[r2SCAN on HSE06 geometries] h-boron nitride (space group No. 194), B-site Be paired with B-site Be (Be_B–Be_B), at the measured lattice, charge 0, spin 1, about C1 symmetry: net spin on all the B atoms = -0.03 electrons, net spin on all the Be atoms = 0.02 electrons, net spin on all the N atoms = 2.01 electrons